DFT results

Within rev-vdW-DF2, the band of the O-H stretch of weakly hydrogen-bonded OH bonded to Si (the higher in wavenumber of 2 such; 3 modes per cell) at the reacting site before the step O-H* + HfCl4 → O-HfCl3* + HCl on α-cristobalite SiO2(101) with 4.9 single silanols per nm² (1.6 nm² cell) is found to have a mean length of the bonds involved in the stretch of 0.976 Å.